DFT-r2SCAN gives a random alloy of ZnTa1.5Sb0.5O6 (P42/mnm) a formation enthalpy of -2.49 eV atom⁻¹.
r²SCAN+rVV10 predicts that a Ba2P7Cl(100) slab (P2_1/m) (terminated by Cl over Ba and 2 P, from the bulk band edges) has a conduction band minimum below the vacuum level of 3.28 eV.
DFT-r2SCAN predicts that a Sc6FeTe2(11-20) slab (P-62m) (terminated by Sc over 2 Sc and FeTe2) has an E_vac − EF of 3.16 eV.
r²SCAN with HSE06 band edges gives interstitial H (H_{i}) in SrCuScSe3 (P2_1/m) (growth conditions giving the lowest defect formation energy) a formation energy with the Fermi level at midgap of 1.93 eV.
DFT-r2SCAN gives a ScRu2Al(100) slab (P4/mmm) (terminated by RuAl over ScRu) an E_vac − EF of 4.71 eV.
r²SCAN with HSE06 band edges gives Si replacing N (Si_{N}) in rock-salt YN (remark: further charges may be stable) a number of unpaired spins in charge state +1 of 2, a number of unpaired spins in charge state 0 of 1 and a number of unpaired spins in charge state -1 of 0.00.
r²SCAN+U predicts that a Fe2B2O5(01-1) slab (P-1) (terminated by O over Fe, from the bulk band edges) has a conduction band minimum below the vacuum level of 2.29 eV.
DFT-r2SCAN predicts that S replacing O complexed with Ti replacing Hf (S_{O}–Ti_{Hf}) in monoclinic HfO2 (P2_1/c) has a metastable E(+4/+3) - E_VBM of 1.69 eV, a metastable E(+3/+2) - E_VBM of 0.38 eV, a metastable E(+2/+1) - E_VBM of 1.71 eV and a metastable E(+1/0) - E_VBM of 0.80 eV.
DFT-r2SCAN predicts that a CsNb(PO4)2(101) slab (C2/m) (terminated by O over O and 2 O) has a height of occupied surface states above the valence-band maximum (VBM) of 0.92 eV and a mean in-plane tensile surface stress of 1.0 N/m.
DFT-r2SCAN gives an Y3Mg2Ir2PtZn(011) slab (Amm2) (terminated by Zn over Ir) an E_vac − EF of 3.96 eV.
r²SCAN with HSE06 band edges gives N replacing Se (N_{Se}) in Sc2Se3 (C2/m) (4i site, fractional coordinates 0.26, 0, 0.75, growth regime where this defect forms most readily) an energy of formation for net charge +1 with the electron chemical potential at the VBM of 2.84 eV, an energy of formation for net charge 0 with the electron chemical potential at the VBM of 2.09 eV and an energy of formation for net charge -1 with the electron chemical potential at the VBM of 2.10 eV.
DFT-HSE06 gives interstitial H (H_{i}) in Li3BN2 (P2_1/c) an E(+1/-1) - E_VBM of 2.68 eV and an E_CBM - E(+1/-1) of 2.02 eV.
r²SCAN+rVV10 gives GaSnON (Pca2_1) a nearest-neighbour bond length d(Ga–O) of 1.89 Å, a nearest-neighbour bond length d(Ga–N) of 1.93 Å and a nearest-neighbour bond length d(Sn–O) of 2.12 Å.
r²SCAN+rVV10 predicts that a Ba3SiI2(001) slab (Fddd) (terminated by half a layer of Ba over I, from the bulk band edges) has an ionization potential (IP) of 2.25 eV.
DFT-r2SCAN gives a Sr2Al(20-1) slab (C2/m) (terminated by Sr over Sr) a mean in-plane tensile surface stress of 0.2 N/m.
r²SCAN+rVV10 with HSE06 band edges predicts that Sb replacing Te (Sb_{Te}) in MoTe2 (P-6m2) (2h (1/3, 2/3, z) site with z = 0.08) (remark: further charges may be stable) has an E(0/-1) - E_VBM of 0.13 eV and an E_CBM - E(0/-1) of 1.14 eV.
DFT-HSE06 predicts that the (011) surface of AgVTeO5 (P21/c) (ending in AgO over Te and O, from the bulk band edges) has an ionization potential (IP) of 6.54 eV.
r²SCAN+rVV10 predicts that Re2O5(SO4)2 (Pbcm) has an exfoliation energy per unit area of 19.9 meV Å⁻², an E_exfoliation of 35 meV atom⁻¹, a single-layer ionisation potential of 8.81 eV and a monolayer EA of 6.18 eV.
DFT-HSE06 predicts that a random mixed crystal of HgCdTe (11.4% Hg) (F-43m) has a calculated Eg (with SOC) of 1.10 eV and a calculated band-gap bowing of 0.26 eV.
r²SCAN with HSE06 band edges gives Bi vacancy in RbBiCr4O14 (P21/c) an E(+3/+1) - E_VBM of 0.71 eV, an E_CBM - E(+3/+1) of 2.71 eV, an E(+1/-1) - E_VBM of 1.49 eV, an E_CBM - E(+1/-1) of 1.94 eV, an E(-1/-3) - E_VBM of 1.59 eV and an E_CBM - E(-1/-3) of 1.83 eV.
r²SCAN+rVV10 with HSE06 band edges gives Al on Sn's site in chalcopyrite CdSnAs2 (I-42d) (in the growth that favours it most) an energy of formation for net charge +1 with the electron chemical potential at the VBM of 1.33 eV, an energy of formation for net charge 0 with the electron chemical potential at the VBM of 0.53 eV and an energy of formation for net charge -1 with the electron chemical potential at the VBM of 0.55 eV.
DFT-r2SCAN predicts that a SmCuSn(10-10) slab (P6_3mc) (terminated by half a layer of Sm over CuSn) has a surface energy per unit area of 1.52 J/m^2.
r²SCAN with HSE06 band edges gives a missing Sr atom (V_{Sr}) in SrMg3TiN4 (I4_1/a) (growth conditions giving the lowest defect formation energy) a formation energy with the Fermi level at midgap of 2.43 eV.
r²SCAN+U predicts that the (Co_Nb + Nb_Co) defect complex in triple perovskite Ba3CoNb2O9 (charge: 0) has a defect formation energy E_form of a closely spaced antisite pair of 1.10 eV.